First-principles data

crystal, method, remark, minimum energy thermochemically required for the reaction at 0 K [eV]
gas-phase DI channel e⁻ + ZrHF → 2e⁻ + ZrF⁺ + H, r2SCAN-D4//ωB97X-D3(BJ), not checked against measurements, 9.73